{"formula": "Sr8AuAs5", "sg": "I-4", "case": "La substituting for Sr (site 2 of 2), 1 in 16", "xc": "r2SCAN0", "remark": "doubtful: the result may have an error that comes from the set-up or the analysis", "largest local spin magnetic moment μ_spin [Bohr magnetons]": 0.117}
{"formula": "KCrOsO6", "sg": "#149", "case": "(11-20)-oriented surface, 5.1 Å film", "xc": "DFT-r2SCAN", "remark": "not the ground state", "largest local spin magnetic moment μ_spin [Bohr magnetons]": 0.892}